First-principles data

dicopper oxide in Pn-3m, #224, under biaxial strain of -1.2% in the (001) plane / DFT (PBEsol) / calculated minimum direct energy gap: 0.565 eV; vs observed: unstrained Cu2O (Pn-3m): band gap = 2.17 eV (0 K)
AlB3N2P2 in Cm / GFN1-xTB (tight binding) / calculated minimum direct energy gap: 0.837 eV
β-Ge3N4 in P63/m / HSE06@PBE / calculated minimum direct energy gap: 3.640 eV
Ga4NP3 in P-4m2 / PBE0@PBE / calculated minimum direct energy gap: 1.921 eV
AlBN2 in P-6m2 / HSEsol / calculated minimum direct energy gap: 3.580 eV
Ge2SiN4 in I-42d, #122, under uniaxial strain of -3% in the [100] direction / revTPSS / calculated minimum direct energy gap: 2.575 eV
Bi2GaSbTe6, sheet, on the lattice of Bi2InSbTe6 / hybrid DFT (HSE06) / calculated minimum direct energy gap: 1.211 eV
WMo3SeTe7 in P3m1, #156 / DFT-LDA / calculated minimum direct energy gap: 0.621 eV